Simulation summary

When the (112̄0) surface of CuCs₅Sb₂ (space group R3̄m) (film thickness 6.3 Å) is calculated with r2SCAN, the electron affinity χ is 1.08 eV.
When the (112̄0) surface of Sr₂RaS₃ (space group P3̄m1) (film thickness 8.7 Å) is calculated with HISS, the electron affinity χ is 1.58 eV.
When the (010) surface of ScYO₄ (space group Cm) (film thickness 7.1 Å) is calculated with HISS, the electron affinity χ is 1.09 eV.
We ran PBEsol on the (110) surface of α-ThCl₄ (film thickness 9.1 Å) and found that its electron affinity χ is 4.28 eV.
We ran LDA on the (11-20) surface of KBiSSe (space group R3m) (6.2 Å film) and found that its electron affinity χ is 3.61 eV.
When the (001) surface of MoRb₂O₂S₂ (space group C2/c) (film thickness 4.2 Å) is calculated with PBEsol, the electron affinity χ is 2.92 eV.
We ran HSE06+D3(BJ) on a nanosheet of SnTi₂ZrSe₈ (space group P2/m) (layer count 2) and found that its electron affinity χ is 5.61 eV.
When the (100) surface of CuCeOS (space group P4/nmm) (film thickness 3.8 Å) is calculated with HSE06, the electron affinity χ is 2.77 eV.